{"formula": "Co2FeNi4Pd", "sg": "P-4m2", "xc": "r2SCAN+rVV10", "near-Fermi-level density of states (DOS, window half-width ≈ 0.4 eV) [states/eV per atom]": 0.772, "spin polarization near the Fermi level [%]": -64.88, "maximum local spin moment [Bohr magnetons]": 3.035}
{"formula": "NbTi2SiC4", "sg": "P3m1", "case": "Ge substituting for C (next to 3 Si and 1 Ti), 1 in 16", "xc": "DFT-HSE06", "near-Fermi-level density of states (DOS, window half-width ≈ 0.4 eV) [states/eV per atom]": 0.274}